Task: estimate the PET-OMAD-S (machine-learned potential) result for MnP-type WP (space group Pnma) (+3% biaxial strain in the (001) plane).
Answer: lowest optical phonon at the zone centre (negative if imaginary) 121.1 cm⁻¹

Q: What does PBEsol give for Cu4YIn (space group No. 216)?
A: The lowest optical phonon at the zone centre (negative if imaginary) is 114.5 cm⁻¹.